Calculated properties

formula & symmetry & case & theory & shortest interatomic distance to H in the bulk crystal [Å] & Löwdin partial charge of H in bulk material [e] \\
\hline
cubic tantalum & Im3̄m & H on an interstitial site at the 90° (edge) 1/2⟨111⟩ dislocation, Burgers vector 1/2⟨111⟩, line along ⟨112⟩, glide plane (110), one defect per 8.0 Å of line & PBEsol & 1.90 & -0.10 \\